First-principles data

Task: estimate the r2SCAN+rVV10 result for an unsupported 12-cation-layer (101) slab cleaved from ferroelectric o-Hf0.5Zr0.5O2 (Pca21) (polar axis [001], Hf planes alternating with Zr planes, adsorbed F⁻ (positive face) and F on O sites (negative face), each at a coverage of 1 per 37 Å²) (remark: not checked against measurements).
Answer: effective coordination number CN_eff for cation plane 1, starting from the surface with positive polarization charge 5.1, effective coordination number CN_eff for cation plane 2, starting from the surface with positive polarization charge 6.6, effective coordination number CN_eff for cation plane 3, starting from the surface with positive polarization charge 6.8, effective coordination number CN_eff for cation plane 4, starting from the surface with positive polarization charge 6.7, effective coordination number CN_eff for cation plane 5, starting from the surface with positive polarization charge 6.8 and effective coordination number CN_eff for cation plane 6, starting from the surface with positive polarization charge 6.8

Q: What does r2SCAN+rVV10 give for an unsupported 3-cation-layer (111) slab cleaved from ferroelectric o-ZrO2 (Pca21) (polar axis along c, 1×2 supercell, 1 O²⁻ transferred from the negative to the positive surface per 92 Å²) (remark: not checked against measurements)?
A: The effective coordination number CN_eff for cation plane 1, starting from the surface with positive polarization charge is 5.5, the effective coordination number CN_eff for cation plane 2, starting from the surface with positive polarization charge is 6.5 and the effective coordination number CN_eff for cation plane 3, starting from the surface with positive polarization charge is 5.6.

Q: What does r2SCAN+rVV10 give for an unsupported 4-cation-layer (100) slab cleaved from ferroelectric o-HfO2 (Pca21) (polar direction c, at the film's own equilibrium in-plane lattice, areas of the bulk-truncated cell, no surface passivation) (remark: not checked against measurements; the film left that phase as it relaxed, and what it became depends on the search)?
A: The effective coordination number (ECoN) of cation layer 1, counted from the surface (average of the two surfaces) is 5.2 and the effective coordination number (ECoN) of cation layer 2, counted from the surface (average of the two surfaces) is 6.3.

Task: estimate the r2SCAN+rVV10 result for an isolated slab of 9 cation layers cleaved from bulk rutile TiO2 (P42/mnm) along the (001) plane (before adsorption) (remark: not checked against measurements).
Answer: effective coordination number (ECoN) of cation layer 1, counted from the surface (average of the two surfaces) 3.9, effective coordination number (ECoN) of cation layer 2, counted from the surface (average of the two surfaces) 5.2, effective coordination number (ECoN) of cation layer 3, counted from the surface (average of the two surfaces) 5.4, effective coordination number (ECoN) of cation layer 4, counted from the surface (average of the two surfaces) 5.5 and effective coordination number (ECoN) of cation layer 5, counted from the surface (average of the two surfaces) 6.0

Task: estimate the r2SCAN+rVV10 result for a free-standing (100) film of 6 cation layers cut from rutile (P42/mnm) SnO2 (2×1 cell, with 2 HCl taken up on each face per 30 Å² cell) (remark: not checked against measurements).
Answer: effective coordination number (ECoN) of cation layer 1, counted from the surface (average of the two surfaces) 5.9, effective coordination number (ECoN) of cation layer 2, counted from the surface (average of the two surfaces) 6.0 and effective coordination number (ECoN) of cation layer 3, counted from the surface (average of the two surfaces) 6.0

Task: estimate the r2SCAN+rVV10 result for a free-standing (-201) film of 6 cation layers cut from β (C2/m) Ga2O3 (indexed on a 12.2 × 3.0 × 5.8 Å cell, 2×1 cell, with 2 HCl taken up on each face per 45 Å² cell) (remark: not checked against measurements).
Answer: effective coordination number (ECoN) of cation layer 1, counted from the surface (average of the two surfaces) 4.7, effective coordination number (ECoN) of cation layer 2, counted from the surface (average of the two surfaces) 4.9 and effective coordination number (ECoN) of cation layer 3, counted from the surface (average of the two surfaces) 4.9